{"compound": "2H-MoS₂", "system": "oxygen–tungsten complex (O_S–W_Mo), 2H phase, experimental lattice parameters, 0 charge state, Cs symmetry", "method": "HSE", "bond length r(O–W) in the defect centre [angstrom]": 2.030}